DFT results

[Ni(SO4)2(H2O)4]2- in aqueous media, octahedral, triplet, ligand bound by 2 sulfuryl O; ligand, in any protonation state: sulfate / B3LYP-D4/C-PCM with no outer waters / highest ν_harm: 3804 1/cm